Computed values

When the product adduct in the gas-phase ligand-exchange reaction of IrCl(CO)3 with Zn(C2H5)2 to give Ir(C2H5)(CO)3 and Zn(C2H5)Cl (singlet) is calculated with r2SCAN-D4//ωB97X-D3(BJ) (remark: not checked against measurements), the H − H(separated reactants) at 298 K is -111.0 kJ/mol.